Calculated properties

CsCl-type NiAl Σ3 (111)[1-10] symmetric tilt boundary with interstitial O, boundary loaded with 7.04 solute atoms per nm² / DFT (r2SCAN) / d_min(O-Ni): 1.97 Å / d_min(O-Al): 2.03 Å / oxygen solute charge by Bader partitioning: -1.68 e / normal expansion relative to the clean grain boundary: 0.11 Å